Crystal, Case, Functional, Remark, Result
clean Al(111) single-crystal surface, "ordered monolayer of the amine C10H6F17N (R-NH2 → RNH2*, R = 1H,1H,2H,2H-perfluorodecyl)", optB88-vdW on rev-vdW-DF2 geometries, this kind of calculation missed its lab check, "surface density that minimises the energy per adsorbed molecule (2.42, 2.9 and 3.63 compared) 2.42 molecules/nm²"
adsorbate-free NiAl(110), "ordered monolayer of the alcohol C12H26O (R-OH → RO* + ½ H2, R = dodecyl)", rev-vdW-DF2, this kind of calculation missed its lab check, grafting density that minimizes the energy per molecule (candidates 3.46 and 4.33) 4.33 molecules/nm²
bare Ag(111), "ordered monolayer of the thiol C11H22S (R-SH → RS* + ½ H2, R = undec-10-enyl)", BEEF-vdW on rev-vdW-DF2 geometries, this kind of calculation missed its lab check; without the metal adatoms that real thiolates bind, "surface density that minimises the energy per adsorbed molecule (3.97, 4.63 and 5.56 compared) 3.97 molecules/nm²"
"bare CoSi2(111), ending in a Si-Co-Si trilayer", "ordered monolayer of the amine C8H19N (R-NH2 → RNH2*, R = octyl)", rev-vdW-DF2, "this kind of calculation missed its lab check; at one density or more, not every molecule is bonded to the surface", "surface density that minimises the energy per adsorbed molecule (3.28, 4.1 and 5.47 compared) 3.28 molecules/nm²"
"bare tetragonal SrTiO3(001), SrO-ended", "ordered monolayer of the amine C8H19N (R-NH2 → RNH2*, R = octyl)", r2SCAN+rVV10 on rev-vdW-DF2 geometries, this kind of calculation missed its lab check, grafting density that minimizes the energy per molecule (candidates 3.3 and 4.95) 3.30 molecules/nm²
H-capped Si(110) (every first-layer Si bearing a single H), "ordered monolayer of the alkene C10H20 (Si-H* + R-CH=CH2 → Si-CH2CH2R*, R = octyl)", rev-vdW-DF2, this kind of calculation missed its lab check, grafting density that minimizes the energy per molecule (candidates 3.19 and 4.79) 3.19 molecules/nm²
clean Ni(111) single-crystal surface, "ordered monolayer of the carboxylic acid C7HF5O2 (R-COOH → RCOO* + ½ H2, R = pentafluorophenyl)", r2SCAN+rVV10 on rev-vdW-DF2 geometries, this kind of calculation missed its lab check, "surface density that minimises the energy per adsorbed molecule (2.75, 3.21 and 3.85 compared) 3.85 molecules/nm²"
adsorbate-free TiN(100), "ordered monolayer of the alcohol C12H26O (R-OH → RO* + ½ H2, R = dodecyl)", rev-vdW-DF2, this kind of calculation missed its lab check, "surface density that minimises the energy per adsorbed molecule (3.2, 3.74 and 4.48 compared) 3.74 molecules/nm²"
clean Pt(111) single-crystal surface, "ordered monolayer of the amine C12H27N (R-NH2 → RNH2*, R = dodecyl)", rev-vdW-DF2, this kind of calculation missed its lab check, "surface density that minimises the energy per adsorbed molecule (3.75, 4.28 and 5 compared) 3.75 molecules/nm²"
"bare tetragonal W2N(001), of the β-Mo2N type", "ordered monolayer of the carboxylic acid C5H10O2 (R-COOH → RCOO* + ½ H2, R = butyl)", r2SCAN+rVV10 on rev-vdW-DF2 geometries, this kind of calculation missed its lab check, grafting density that minimizes the energy per molecule (candidates 3.64 and 5.46) 3.64 molecules/nm²
adsorbate-free RuAl(110), "ordered monolayer of the phosphonic acid C8H19O3P (R-PO(OH)2 → RPO3H* + ½ H2, R = octyl)", rev-vdW-DF2, this kind of calculation missed its lab check; r2SCAN+rVV10's magnetism here may be an artefact, grafting density that minimizes the energy per molecule (candidates 3.19 and 3.99) 3.19 molecules/nm²
"bare WC(0001), ending in W", "ordered monolayer of the thiol C10H5F17S (R-SH → RS* + ½ H2, R = 1H,1H,2H,2H-perfluorodecyl)", r2SCAN+rVV10 on rev-vdW-DF2 geometries, this kind of calculation missed its lab check, "surface density that minimises the energy per adsorbed molecule (2.28, 2.73 and 3.42 compared) 2.28 molecules/nm²"